First-principles data

With HSE06+SOC, we obtain for valence-band holes in CdC$_5$ONH$_5$Cl$_2$ [C2/c] a (PF/τ)_max (300 K) of 9.5 ×10¹⁰ W/(m K² s), a (PF/τ)_max (600 K) of 13 ×10¹⁰ W/(m K² s) and a (PF/τ)_max (900 K) of 13 ×10¹⁰ W/(m K² s).